Calculated properties

hexagonal gallium mononitride in P63mc, O interstitial at the (a+c)-type threading dislocation of mixed character, 1/3⟨11-23⟩(1-100) slip system, dislocation line along [0001], lowest-energy core configuration found, 1 defect per 10.4 Å of dislocation length by DFT-r2SCAN -> nearest-neighbor distance of O in bulk, q = 0 1.46 Å, Lowdin charge of O, bulk defect in charge state 0 -0.46 e, V_rel in bulk (charge state 0) 10.5 Å3